Q: What does PBE give for InAuO (space group Cmme) (-2.25% biaxial strain in the (001) plane)?
A: The a is 6.259 Å, the b-axis lattice constant is 8.280 Å, the cell parameter along the c axis is 4.963 Å, the ρ_calc is 8.465 g/cm^3, the ⟨d_NN⟩ is 2.150 Å and the ε_⊥ (normal to the (001) plane) is 3.960 %.

Q: What does PBE give for HfNi2Si2 (hafnium nickel silicide) (space group I4/mmm, #139) (at p = 3 GPa)?
A: The a is 3.729 Å, the cell parameter along the c axis is 9.651 Å, the ρ_calc is 8.713 g/cm^3 and the ⟨d_NN⟩ is 2.379 Å.

Task: estimate the PBE result for Sr4Co5As5 (strontium cobalt arsenide) (space group Cmcm, #63).
Answer: a 4.070 Å, b-axis lattice constant 32.23 Å and cell parameter along the c axis 8.681 Å

Task: estimate the r2SCAN result for TaPO5 (space group C2/c, #15) (-1.2% equibiaxial strain in (100)).
Answer: a 7.459 Å, b-axis lattice constant 7.289 Å, cell parameter along the c axis 7.334 Å, ρ_calc 5.586 g/cm^3, ⟨d_NN⟩ 1.636 Å and shortest P–neighbor distance in the first coordination shell 1.518 Å

Task: estimate the r²SCAN+D3(BJ) result for SbOCl3 (space group P42/mnm) (at 1.5 GPa).
Answer: a 10.60 Å, cell parameter along the c axis 3.776 Å, ρ_calc 3.824 g/cm^3, ⟨d_NN⟩ 2.199 Å and mean Sb-site bond distance (CN = 2) 1.918 Å

Task: estimate the PBE result for RuCoNi2 (space group Cc) (-2.4% uniaxial strain along [100]).
Answer: a 4.995 Å, b-axis lattice constant 8.961 Å, cell parameter along the c axis 4.804 Å, ρ_calc 9.940 g/cm^3, ⟨d_NN⟩ 2.485 Å and shortest Co–neighbor distance in the first coordination shell 2.475 Å

Task: estimate the PBE+D3(BJ) result for ordered AlTe0.25Se0.5S0.25 (space group P3m1, #156) (ε_[1-100] = +1.6%, uniaxial).
Answer: a 3.812 Å, cell parameter along the c axis 16.29 Å, ρ_calc 3.480 g/cm^3, ⟨d_NN⟩ 2.474 Å, shortest Te–neighbor distance in the first coordination shell 2.608 Å and largest Te–ligand distance in the first coordination shell 2.613 Å

Q: What does r2SCAN give for Sr2Ca2As2O (space group Cmm2, #35) (+1% equibiaxial strain in (100))?
A: The a is 6.601 Å, the b-axis lattice constant is 16.07 Å, the cell parameter along the c axis is 6.748 Å, the ρ_calc is 3.910 g/cm^3, the ⟨d_NN⟩ is 2.670 Å and the shortest Sr–neighbor distance in the first coordination shell is 2.427 Å.

Q: What does r²SCAN+D3(BJ) give for MgSn5O6 (magnesium tin oxide) (space group P4mm, #99)?
A: The a is 3.820 Å, the cell parameter along the c axis is 14.22 Å, the ρ_calc is 5.713 g/cm^3 and the ⟨d_NN⟩ is 2.154 Å.

Q: What does PBEsol give for SrBaTi2O6 (space group P4/mmm) (-1% biaxial strain in the (001) plane)?
A: The a is 3.892 Å, the cell parameter along the c axis is 7.911 Å, the ρ_calc is 5.774 g/cm^3, the ⟨d_NN⟩ is 2.111 Å, the shortest Ba–neighbor distance in the first coordination shell is 2.752 Å and the largest Ba–ligand distance in the first coordination shell is 2.818 Å.

Q: What does PBEsol give for Hg2ZnTe3 (mercury zinc telluride) (space group P3m1, #156)?
A: The a is 4.502 Å, the cell parameter along the c axis is 11.05 Å, the ρ_calc is 7.269 g/cm^3 and the ⟨d_NN⟩ is 2.726 Å.

Task: estimate the PBE result for the Ir-Co-Ni compound IrCo2Ni (space group P3m1, #156) (ε_[1-100] = +1%, uniaxial).
Answer: a 2.634 Å, cell parameter along the c axis 16.33 Å, ρ_calc 12.57 g/cm^3, ⟨d_NN⟩ 2.496 Å, shortest Ir–neighbor distance in the first coordination shell 2.600 Å and largest Ir–ligand distance in the first coordination shell 2.634 Å

Q: What does PBEsol give for ordered CrW0.5Mo0.5N2 (space group P3m1, #156) (remark: doubtful)?
A: The a is 2.773 Å, the cell parameter along the c axis is 21.54 Å, the ρ_calc is 10.18 g/cm^3, the ⟨d_NN⟩ is 2.065 Å, the shortest Mo–neighbor distance in the first coordination shell is 2.143 Å and the largest Mo–ligand distance in the first coordination shell is 2.217 Å.

Task: estimate the r2SCAN result for hexagonal close-packed magnesium (at p = 4 GPa).
Answer: a 3.086 Å, cell parameter along the c axis 5.001 Å, ρ_calc 1.957 g/cm^3, ⟨d_NN⟩ 3.070 Å, shortest Mg–neighbor distance in the first coordination shell 3.070 Å and largest Mg–ligand distance in the first coordination shell 3.086 Å
Measurements on Mg (P63/mmc) at ambient pressure find a density of 1.74 g/cm³ (cast). Measurements on Mg (hcp, P63/mmc) at ambient pressure find a = 3.209, c = 5.209 Å.

Q: What does r2SCAN give for ordered Zr0.5Ti0.5Si0.5Ge0.5 (space group Pmmm, #47)?
A: The a is 3.792 Å, the b-axis lattice constant is 3.803 Å, the cell parameter along the c axis is 4.749 Å, the ρ_calc is 5.815 g/cm^3, the ⟨d_NN⟩ is 2.685 Å and the shortest Ti–neighbor distance in the first coordination shell is 2.685 Å.

Q: What does LDA give for ordered Ge0.125Si0.875 (space group R3m, #160)?
A: The a is 3.845 Å, the cell parameter along the c axis is 37.63 Å, the ρ_calc is 2.784 g/cm^3, the ⟨d_NN⟩ is 2.346 Å, the shortest Ge–neighbor distance in the first coordination shell is 2.365 Å and the largest Ge–ligand distance in the first coordination shell is 2.385 Å.